DFT results

α-cristobalite SiO2(101) with 4.9 single silanols per nm², reaction O-Ni(C5H5)* + H2 → O-NiH* + CpH (co-reactant's ligand exchange; following O-H* + NiCp2 → O-Ni(C5H5)* + CpH; the grafted Ni is bonded to one O of the surface), 1.63 nm² cell / HSE06-D3(BJ)//r2SCAN+rVV10 (remark: r2SCAN+rVV10 missed its lab check on barriers; a spin crossing wasn't calculated) / ΔE‡ (from the adsorbed state): 1.35 eV / apparent activation energy (TS relative to the separated reactants): 1.26 eV / reverse reaction barrier relative to the adsorbed product state: 0.86 eV / overall activation energy, largest rise from any state to a later one, with desorption included: 1.54 eV